Calculated properties

formula, system, theory, remark, result
hydroxylated α-cristobalite SiO2(101) with 4.9 single silanols per nm², "reaction OH* + aniline → NHPh* + H2O (surface group's replacement), surface cell area 1.63 nm²", ωB97M-V//r2SCAN+rVV10 with a CCSD(T) cluster correction, not checked against measurements, "activation barrier (from the adsorbed state) 1.83 eV; transition-state energy (relative to the separated reactants) 1.01 eV; reverse barrier (from the adsorbed products) 1.08 eV; overall barrier (largest rise from any state to a later one, desorption included) 1.90 eV"
"Si(111) with a full layer of Cl, one on each top Si atom", "etch step Cl2(g) → Cl (held as an anion, near the surface but with no covalent bond to it) + Cl (on its neighbour Si and a further Si), with the surface's Si-Si parted (the first reaction of Cl2 near the Si-Si back bond of (*Si)3SiCl), surface unit cell of 1.15 nm²", HSE06-D3(BJ)//r2SCAN+rVV10 with a CCSD(T) cluster correction, r2SCAN+rVV10 missed its lab check on barriers; another bond may react more easily, activation barrier (from the adsorbed state) 2.03 eV; transition-state energy (relative to the separated reactants) 1.89 eV; reverse barrier 0.19 eV; overall barrier (largest rise from any state to a later one) 2.03 eV